Simulation summary

PbTeF₆ in P2₁/c by r2SCAN → r2SCAN gap without the coupling 5.23 eV
Ba₈As₄Br₃Cl in R-3m by r2SCAN → r2SCAN gap without the coupling 1.36 eV
Pb₁₀O₁₃B₃I₃ in Cc by r2SCAN → r2SCAN gap without the coupling 2.76 eV
marcasite-type RuTe₂ by r2SCAN → r2SCAN gap without the coupling 0.52 eV; vs lab value: RuTe2 (phase not stated): band gap = 0.25 eV (thermal gap)
PbSr₄Te₅ in I4/mmm by r2SCAN → r2SCAN gap without the coupling 1.71 eV
KPaS3 in R-3 by r2SCAN → r2SCAN gap without the coupling 2.11 eV
BiK₂RbBr₆ in R3 by r2SCAN → r2SCAN gap without the coupling 4.12 eV
NbInBa₂O₆ in P4/mmm by r2SCAN → r2SCAN gap without the coupling 0.45 eV
β-TaON in P21/c by r2SCAN → r2SCAN gap without the coupling 2.34 eV; vs lab value: band gap = 2.5 eV (approximate value)
BeAg₂GeS₄ in I-4 by r2SCAN → r2SCAN gap without the coupling 1.96 eV
C₁₀H₈Cl₃N₃OS in P-1 by r2SCAN → r2SCAN gap without the coupling 1.66 eV
C5H6N2 in P212121 by r2SCAN → r2SCAN gap without the coupling 3.80 eV
AlKGeO₄ in P6₃ by r2SCAN → r2SCAN gap without the coupling 4.55 eV
ZnCd₂O₃ in Imm2 by r2SCAN → r2SCAN gap without the coupling 0.23 eV
PtHI in Ama2 by r2SCAN → r2SCAN gap without the coupling 1.51 eV
Y₂Br₂F in C2/m by r2SCAN → r2SCAN gap without the coupling 0.74 eV